crystal, space group, functional, birefringence at 589 nm (if below the direct band gap), refractive index n at 589 nm (below the direct band gap)
ordered Ga0.5Al0.5N, Pna2_1, "r2SCAN+rVV10 with independent particles and HSE06's gap, at 589 nm", 0.035, 2.15